Computed values

WSe2, sheet, two layers, turned 180°, Se over W
functional: r2SCAN
electron affinity: 3.70 eV

PtSe2, ultrathin sheet, bilayer, one layer rotated by 180°, Se over deeper-lying Se
functional: LDA
remark: doubtful
electron affinity: 4.71 eV